Task: estimate the r²SCAN result for orthorhombic Mg₃Zn₂ intermetallic [Immm, #71].
Answer: resistivity times mean free path along worst axis 16.8 ×10⁻¹⁶ Ω m²

Q: What does r²SCAN give for hexagonal AlBC [P6̄m2, #187]?
A: The bulk modulus is 184 GPa.

Q: What does r²SCAN give for tetragonal Sr₂CaCu₂O₄Cl₂ [I4/mmm, #139]?
A: The electron effective mass is 0.99 electron masses.

Task: estimate the r²SCAN result for La2H2TeSe [P-3m1].
Answer: electrons per atom (filled shells, La 5d) 1.9, electrons per atom (filled shells, La 4f) 0.2, band centre from the valence band top (filled shells, La 4f) -1.01 eV, electrons per atom (filled shells, H 1s) 1.2, band centre from the valence band top (filled shells, H 1s) -1.98 eV and electrons per atom (filled shells, Te 5s) 1.7

Q: What does r²SCAN+rVV10 give for monoclinic Sc₅SiTe₅ [C2/m, #12]?
A: The bulk modulus is 60 GPa.

Task: estimate the r²SCAN result for tetragonal PdTl₂ intermetallic [I4/mcm, #140].
Answer: permittivity at 633 nm (ε1) -17 and permittivity at 633 nm (ε2) 17

Task: estimate the HSE06 result for triclinic LiV₃O₆(TeO₃)₂ [P1̄, #2].
Answer: calculated band gap 3.1 eV

Q: What does r²SCAN+rVV10 give for LaSe2Br2 [P-1]?
A: The hole mass (along [011]) is 0.23 m_e.

Q: What does r²SCAN give for cubic La₇Sn intermetallic [Fm3̄m, #225]?
A: The mean Bader basin volume (La) is 32.4 Å³ and the mean Bader basin volume (Sn) is 43.7 Å³.

Task: estimate the r²SCAN result for cubic AuAsF₆ [F4̄3m, #216].
Answer: mean Bader charge (Au) 0.81 e, mean Bader charge (As) 3.24 e and mean Bader charge (F) -0.68 e

Q: What does r²SCAN+rVV10 give for In9SnTe6 [I4/m]?
A: The nearest neighbours (Sn–Te) is 3.09 Å and the nearest neighbours (In–Te) is 3.16 Å.

Task: estimate the r²SCAN+rVV10 result for triclinic C₁₂H₁₂Cl₃FN₄O₃S [P1, #1].
Answer: hole mass (at 3° from the normal to the bc plane) 5.7 m_e and hole mass (at 8° from b) 36 m_e

Task: estimate the r²SCAN result for orthorhombic ScMnGa intermetallic [Imma, #74].
Answer: width of hyperbolic range 0.00 eV and mean interband ε2 from 800 to 2500 nm 30

Task: estimate the r²SCAN+U result for monoclinic cobalt rhodium fluoride (CoRhF₆) [C2, #5].
Answer: formation energy -2.0 eV per atom

Task: estimate the r²SCAN+U result for hexagonal cesium plutonium fluoride (CsPu₃F₉) [P6̄m2, #187].
Answer: energy above hull 125 meV/atom and density 6.05 g/cm³

Q: What does r²SCAN give for rock-salt TiC [Fm-3m]?
A: The mean Bader charge (Ti) is 1.79 e and the mean Bader charge (C) is -1.79 e.

Task: estimate the r²SCAN result for cubic WNi₄Pt intermetallic [F4̄3m, #216].
Answer: plasma frequency 3.37 eV, rms Fermi velocity 2.64 ×10⁵ m/s, resistivity times mean free path 12.1 ×10⁻¹⁶ Ω m² and spin polarisation of current 1 %

Q: What does r²SCAN give for tetragonal NiRh₈ intermetallic [I4/mmm, #139]?
A: The electrons per atom (filled shells, Ni 3d) is 8.7, the band centre from the Fermi level (filled shells, Ni 3d) is -2.13 eV, the electrons per atom (filled shells, Rh 4d) is 8.1 and the band centre from the Fermi level (filled shells, Rh 4d) is -3.16 eV.

Q: What does r²SCAN give for monoclinic manganese tin sulfide (Mn₂SnS₄) [P2/m, #10]?
A: The mean Bader basin volume (Mn) is 10.6 Å³, the mean Bader basin volume (Sn) is 18.3 Å³ and the mean Bader basin volume (S) is 25.9 Å³.

Task: estimate the r²SCAN+rVV10 result for monoclinic rubidium rhodium plutonium sulfide (RbRhPuS₃) [P2₁/m, #11].
Answer: calculated band gap 0.0 eV

Q: What does r²SCAN give for hexagonal Tm₅Tl₃ intermetallic [P6₃/mcm, #193]?
A: The volume is 28 Å³ per atom.

Q: What does r²SCAN shifted to the HSE06 gap give for orthorhombic radium scandium oxide (Ra₂Sc₂O₅) [Pbam, #55]?
A: The refractive index at long wavelengths is 1.99, the electronic permittivity is 3.94, the refractive index at 589 nm is 2.03, the birefringence at long wavelengths is 0.016, the birefringence at 589 nm is 0.018 and the Abbe number is 35.

Q: What does r²SCAN give for cubic YP₂O₇ [Pa3̄, #205]?
A: The electrons per atom (filled shells, Y 4d) is 1.1, the band centre from the Fermi level (filled shells, Y 4d) is -3.60 eV, the electrons per atom (filled shells, P 3p) is 1.0, the band centre from the Fermi level (filled shells, P 3p) is -5.13 eV, the electrons per atom (filled shells, O 2p) is 4.9 and the band centre from the Fermi level (filled shells, O 2p) is -2.71 eV.

Task: estimate the r²SCAN result for cubic sodium palladium phosphide (Na₂Pd₆P) [Fm3̄m, #225].
Answer: interband ε2 (0.5 eV) 33, interband ε2 (0.75 eV) 39, interband ε2 (1 eV) 58, interband ε2 (1.25 eV) 25, interband ε2 (1.5 eV) 18 and interband ε2 (2 eV) 8.9

Q: What does r²SCAN give for hexagonal Mg₃IrAg₂In₃ intermetallic [P6̄2m, #189]?
A: The absorption of a small sphere in water (400 to 700 nm) is 13 μm²/μm³ and the absorption of a small sphere in water (700 to 1350 nm) is 3.3 μm²/μm³.

Q: What does HSE06 give for trigonal potassium lithium technetium fluoride (KLiTcF₆) [P3̄1c, #163]?
A: The calculated band gap is 4.5 eV.

Task: estimate the r²SCAN+rVV10 result for monoclinic C₂₆H₃₉Cl₂DyN₂O₄ [C2, #5].
Answer: electron density of states mass 17 m_e, effective density of conduction states at 300 K 1.7e+21 per cm³, distance to the next conduction band 0.40 eV, hole density of states mass 14 m_e, effective density of valence states at 300 K 1.4e+21 per cm³ and distance to the next valence band 0.45 eV

Q: What does r²SCAN+rVV10 shifted to the HSE06 gap give for monoclinic potassium sodium protactinium telluride (K₃NaPa₂Te₆) [C2/m, #12]?
A: The calculated onset above band gap is 0.04 eV, the onset of direct absorption at 10 per μm is 3.78 eV, the direct absorption at 589 nm is 0.00 per μm and the efficiency of an ideal solar cell 0.5 μm thick by direct absorption is 5.9 %.

Q: What does r²SCAN give for orthorhombic Zr₂TiIr₃ intermetallic [Imma, #74]?
A: The mean Bader basin volume (Zr) is 12.7 Å³, the mean Bader basin volume (Ti) is 8.8 Å³ and the mean Bader basin volume (Ir) is 21.9 Å³.

Q: What does r²SCAN+U give for CaAg2PuCl8 [P2/m]?
A: The magnetic moment is 0.0 μB per atom.

Task: estimate the r²SCAN result for trigonal HfRh₃Zn₂ intermetallic [P3̄m1, #164].
Answer: bulk modulus 197 GPa

Task: estimate the r²SCAN result for tetragonal Sr₂Cu₄Ge₃Sb [P4̄m2, #115].
Answer: resistivity times mean free path along worst axis 22.9 ×10⁻¹⁶ Ω m²